Crystal; Space group; Method; ΔH_f [eV atom⁻¹]
Ba4PtBiP; P4/mmm; DFT-r2SCAN; -1.07
LiSnAs; R3m; DFT-r2SCAN; -0.37
LiHgB3O6; P21/c; DFT-HSE06; -2.10
YP8I3; P-1; r2SCAN+rVV10; -0.50